Computed values

formula  case  functional  remark  ¹⁷O quadrupolar coupling constant C_Q [MHz]
amorphous InGaZnO4  O atom (bonded to 2 In, 1 Ga and 1 Zn at 1.85 to 2.55 Å), pristine, quenched model 3  LAK on r2SCAN geometries  such values missed their lab check; a learned potential made the glass  2.67